Calculated properties

formula & symmetry & system & functional & remark & result \\
\hline
SnGeSi2O8 & P2/m & Ga substituting for Sn, 1 in 4 & r2SCAN+SOC & doubtful: it includes the strain energy of another functional's geometry & energy of substitution 0.31 eV \\
Ni2Sn & P63/mmc, no. 194 & (11-20) face, thickness t = 8.5 Å & LDA & - & DOS within ~0.2 eV of EF 0.770 states/eV per atom \\
Zr2RuGe2 & P4/mbm & neutral Ge vacancy, 30-atom cell, from the pure elements & GGA-PBEsol & - & formation energy E_f 3.31 eV \\
TaVSi & P4/nmm, no. 129 & (100) face, thickness t = 12.3 Å & GGA-PBEsol & - & electron work function 4.45 eV \\
CdIrAlSn & Cmc21, no. 36 & - & r²SCAN & - & volume per atom 19.0 Å³ per atom \\
Zr2PdGe2 & P4/mbm, no. 127 & Ge_Pd×, 30-atom host supercell, chemical potentials taken from the elemental phases & r²SCAN & - & formation energy E_f 2.16 eV \\
Ta16AgAu & C2/m, no. 12 & - & GGA-PBEsol & - & longitudinal sound speed in the polycrystalline material 4.220 km/s; shear sound speed (polycrystalline) 2.036 km/s; Debye temperature (elastic) 262.2 K \\
Cd3ZnS4 & R3m & neutral Cd vacancy (site 1 of 3), 32-atom cell, from the pure elements & r²SCAN & - & formation energy E_f 4.37 eV \\
CoPt2Ni & I4/mmm, no. 139 & (100) face, thickness t = 7.5 Å & HSE & doubtful: the cells may be in different spin or electronic states, so their differences needn't come from the stated change & magnetic moment per atom 1.07 Bohr magnetons per atom \\
Ba3InSe4Cl & I4/mcm, no. 140 & Li_i×, 36-atom host supercell, chemical potentials taken from the elemental phases & r2SCAN+D4 & doubtful: it includes the strain energy of another functional's geometry & formation energy E_f 0.49 eV \\
thallium trichlorostannate & R-3, no. 148 & - & HISS & - & calculated largest gap near EF 4.535 eV; calculated ε(lowest unoccupied) − ε(highest occupied) 4.535 eV \\
ScTiAl6 & P4/mmm, no. 123 & Si_Al (next to 8 Al, 2 Sc and 2 Ti), 1 in every 24 substituted & r²SCAN & - & energy of substitution 0.49 eV \\
In3PAs2 & P-3m1, no. 164 & - & MACE-MPA-0 (machine-learned potential) & - & lowest zone-centre optic mode frequency (negative when imaginary) 55.54 cm-1 \\
Sr2PbO4-type dicadmium stannate & - & Pb_Sn, 1 in every 4 substituted & GGA-PBEsol & - & energy of substitution 2.54 eV \\
Sc6CuAuAl4 & I4/mmm, no. 139 & - & HSE12s & - & volume per atom 19.1 Å³ per atom \\
AuCuSn2 & P-3m1, no. 164 & (10-10) face, thickness t = 11.0 Å & r²SCAN & - & DOS within ~0.2 eV of EF 0.431 states/eV per atom \\